Simulation summary

a free-standing (100) film of 6 cation layers cut from α-PbO2-type (Pbcn) GeO2, indexed on a 4.3 × 5.3 × 4.8 Å cell, with 3 H2O taken up on each face per 25 Å² cell; r²SCAN+rVV10 (remark: not checked against measurements; some molecules are loosely bound and turn easily; sensitive to the arrangement of H); mean Bader charge of H2O bound to no cations (at the face with the lower vacuum level) 0.02 e